Si impurity at the bcc W Σ9 (114)[1-10] symmetric tilt GB, solute coverage of 1.17 nm⁻² / RPBE (remark: the same calculation in r2SCAN missed its lab check) / segregation energy from its most stable site in bulk W (negative if bound) (most stable site): -1.53 eV